DFT results

Q: What does r2SCAN on HSE06 geometries give for Pd_{Hf} in monoclinic hafnium oxide (charge -1, spin 1/2, about C1 symmetry, nucleus: O with 3 Hf at 2.14 to 2.25 Å and 1 Pd at 2.16 Å, 2.16 Å from the atom with the most spin)?
A: The electric quadrupole interaction constant eQV_zz/h of O-17 is -3.25 MHz and the spin density integrated over the atom's Voronoi cell is 0.014 electrons.